When a substitutional gold impurity at the carbon site in beta-silicon carbide (1×10²⁰ cm⁻³ of defects in the +3 charge state, neglecting phonon-carrier scattering) is calculated with PBEsol (partly with r2SCAN force constants) + T-matrix and Boltzmann transport (remark: the same calculation in r2SCAN missed its lab check on dopants that give free carriers; the defect's scattering is probably a little low; from a small supercell, whose images affect the defect strongly), the phonon heat conductivity at a temperature of 200 K is 175 W/m·K, the phonon heat conductivity at a temperature of 400 K is 129 W/m·K and the phonon heat conductivity at a temperature of 600 K is 100 W/m·K.